Computed values

With r²SCAN, we obtain for the (11-20) surface of BaCuBi (P-6m2) (9.3 Å film) a mean distance to the nearest neighbour of 2.850 Å, a distance between the film's outermost nuclei of 7.190 Å and a shortest distance between two atoms of 2.558 Å.
With r²SCAN+rVV10, we obtain for a two-dimensional (2D) nanosheet of PbFAt (P4/nmm) (thickness 1 layer) a mean distance to the nearest neighbour of 2.847 Å, a height between the outermost atoms of 6.319 Å and a lattice constant a of 4.211 Å.